Crystal	Space group	Case	Theory	Result
Ga<sub>5</sub>N<sub>2</sub>PAs<sub>2</sub>	Cm	neutral gallium vacancy defect (VGa) (next to 1 N), 30 atoms per supercell	r²SCAN+D3(BJ)	calculated occupied-unoccupied gap 0.000 eV
CaV2O5	Pmmn	-	HSE06	calculated occupied-unoccupied gap 3.374 eV; largest single-site spin moment (m<sub>max</sub>) 0.774 μ_B
BSF	Amm2	chlorine atom occupying a sulfur lattice site (ClS), 1 out of 8	HSE06+D3(BJ)	calculated occupied-unoccupied gap 0.000 eV
Sn<sub>2</sub>GeSe<sub>3</sub>	P3m1	-	r²SCAN	calculated occupied-unoccupied gap 0.154 eV